When C15 Fe$_{2}$Hf (at the lattice parameters of LuFe$_{2}$) is calculated with DFT-PBEsol, the average nearest-neighbor distance is 2.621 Å and the average distance from the Hf site to its 16 nearest neighbors is 2.938 Å.
We ran DFT-PBE on a 2D form of VSeTe (biaxial strain ε$_{∥}$ = -1%) and found that its average nearest-neighbor distance is 2.567 Å, its distance between the outermost atomic planes is 3.558 Å, its minimum first-shell coordination distance d$_{min}$ of V is 2.496 Å and its d$_{max}$ from V to its first coordination shell is 2.708 Å.
When In3Al3N2As4 (P3m1) (on the lattice of In3Al3N2P4) is calculated with DFT-PBEsol, the average nearest-neighbor distance is 2.233 Å and the average distance from the As site to its 4 nearest neighbors is 2.428 Å.
We ran r2SCAN+D3(BJ) on TaNbMo2S8 (Pm) (-3.6% uniaxial strain along [010], other dimensions held) and found that its average nearest-neighbor distance is 2.407 Å, its minimum first-shell coordination distance d$_{min}$ of Ta is 2.417 Å and its d$_{max}$ from Ta to its first coordination shell is 2.458 Å.